First-principles data

GGA-PBEsol gives Cl substituting for C in TaMo3CN3 (P3m1) (1 in 4) (remark: doubtful: the average over energy may be far from the value at the Fermi level itself, and can even change the other way) a density of states within about 0.4 eV of the Fermi level of 0.367 states/eV per atom. OFR2 predicts that the Br_Te defect (7-fold site) in Sc7Si2Te2 (Imm2) (1 out of 6) (remark: doubtful: it includes the strain energy of another functional's geometry) has a substitution energy of 0.36 eV. r²SCAN+D3(BJ) gives Y2GeCl2 (R-3m) a hole mass (harmonic mean over directions) of 0.544 m_e. MACE-MPA-0 (machine-learned potential) gives the SrRu2O6(10-11) surface (P-31m) (13.5 Å thick film) a surface energy of 0.59 J/m². rMS-RPBEl predicts that the Pt_Pd defect (next to 10 Pd and 2 Te) in Pd7Te (Fm-3m) (3.57% Pt doping) has a density of states within about 0.4 eV of the Fermi level of 1.206 states/eV per atom. HISS predicts that a neutral H interstitial in LaRhGa (P4/nmm) (24-atom cell) has a density of states within about 0.4 eV of the Fermi level of 0.515 states/eV per atom. r²SCAN+rVV10 predicts that Al3AsSb2 (I-4m2) has a volume of 26.9 Å³ per atom. GAM gives the S_O defect (site 2 of 2) in NaHgPO4 (Cmcm) (1 out of 16) (remark: doubtful: it includes the strain energy of another functional's geometry) a substitution energy of 2.49 eV. r²SCAN+SOC predicts that a neutral Ge vacancy in ThPt4Ge12 (Im-3) (34-atom cell, from the pure elements) (remark: doubtful: it includes the strain energy of another functional's geometry) has a defect formation energy of 1.75 eV. DFT-LDA gives MnS2 (R-3m) (remark: doubtful: it relaxed to a cell whose proportions differ from the given one's by over 8%) an orbital moment of the most magnetic element of 0.001 μB. r²SCAN predicts that Ir2Pt2Ni (C2/m) has a density of states within about 0.4 eV of the Fermi level of 1.102 states/eV per atom, a spin polarisation near the Fermi level of -5.45 % and a largest spin moment on one atom of 0.834 μB. GGA-PBEsol gives the P_As defect in CaTaAs2 (R-3m) (1 out of 14) a density of states within about 0.4 eV of the Fermi level of 0.435 states/eV per atom. r²SCAN gives Sc substituting for Sr (site 1 of 2) in Sr6S5Se (C2/m) (1 in 24) a lattice constant a of 7.396 Å, a lattice constant b of 12.81 Å, a lattice constant c of 7.399 Å, a mean distance from the doped site to its 6 nearest neighbours of 2.782 Å and a change in volume per atom of -2.021 %. HISS gives BaSrCu (P1) (remark: doubtful) a computed gap between filled and empty levels of 0.057 eV. r²SCAN gives the neutral V_Sb defect (5-fold site) in Sr2MgPd4Sb3 (P-4m2) (calculated in a cell of 30 atoms) a mean outward shift of the defect site's first shell of neighbours of 0.273 Å and a largest shift of a host atom of 0.384 Å. r²SCAN+SOC gives Cl substituting for Te (next to 1 Hg and 3 Zn) in BeHg3Zn2Te6 (Cm) (1 in 18) (remark: doubtful: it includes the strain energy of another functional's geometry) a substitution energy of 0.16 eV. AM05 predicts that the neutral Cu_i defect in Ba3Hf2MnO9 (P-3m1) (30 atoms per supercell, pure elements as reference) (remark: doubtful: it includes the strain energy of another functional's geometry) has a defect formation energy of 4.71 eV. r²SCAN predicts that Li2SrCaMg2Si2N6 (C2) has a volume of 12.0 Å³ per atom. DFT-LDA gives Ti2WCo3Al2Ge (Pm) (remark: doubtful: it includes the strain energy of another functional's geometry) an energy of formation of -0.36 eV per atom. GGA-PBEsol gives the neutral V_Mg defect (site 1 of 2) in Mg3Pd12Al (P4/mmm) (calculated in a cell of 32 atoms) a density of states within about 0.4 eV of the Fermi level of 0.855 states/eV per atom. r²SCAN predicts that TiNb2Mo3 (Amm2) has a density of states within about 0.2 eV of the Fermi level of 0.959 states/eV per atom. r²SCAN predicts that BeTl2SiTe4 (I-42m) has a volume of 30.2 Å³ per atom. GGA-PBEsol predicts that the Ru2Co3Ni2(010) surface (Cm) (3.6 Å thick film) has a density of states within about 0.2 eV of the Fermi level of 1.789 states/eV per atom, a spin polarisation near the Fermi level of -13.92 % and a largest spin moment on one atom of 1.568 μB. DFT-LDA predicts that the Sn_Al defect in La4AgZn2Al (R-3m) (1 out of 4) has a density of states within about 0.4 eV of the Fermi level of 0.931 states/eV per atom. rVV10 gives a sheet of HfZr3Se8 (R-3m) (2 layers) a mean electron mass of 0.35 electron masses. PBEsol+DMFT gives the ThCr2Si2-type TbFe2Ge2(100) surface (5.9 Å thick film) a largest lasting moment of a d shell in the paramagnet of 1.430 μB, a largest instantaneous moment of a d shell of 2.098 μB and a mass enhancement of the quasiparticles of 3.235. PET-OMat-S (machine-learned potential) gives LaFeSn3 (I4mm) an elastic constant C44 of 22.84 GPa, a Poisson's ratio (Hill average) of 0.302, a longitudinal speed of sound in a polycrystal of 3.814 km/s, a transverse speed of sound in a polycrystal of 2.030 km/s and an elastic Debye temperature of 232.2 K. GGA-PBEsol predicts that the (11-20) surface of RbMgRhCl6 (P312) (6.2 Å film) has a computed band gap of 0.97 eV. GGA-PBEsol predicts that the Na_Hf defect in HfZrTa4 (F-43m) (1 out of 4) has a density of states within about 0.4 eV of the Fermi level of 1.342 states/eV per atom. GGA-PBEsol predicts that a slab model of the (11-20) surface of SrAl2H2 (ca. 14 Å thick, outermost hydrogen exchanged for oxygen) has a height between the outermost atoms of 11.96 Å and a distance from a replaced site to the nearest atom of the rest of the film of 1.713 Å. r²SCAN gives the neutral V_Hf defect (site 2 of 2) in MgHf3Pd12 (P4/mmm) (calculated in a cell of 32 atoms) a mean outward shift of the defect site's first shell of neighbours of -0.028 Å and a largest shift of a host atom of 0.156 Å. sX-LDA predicts that a (010) film of HgGa2Se2 (about 9 Å thick ({11-20} on the underlying hexagonal axes)) has a computed band gap of 0.91 eV.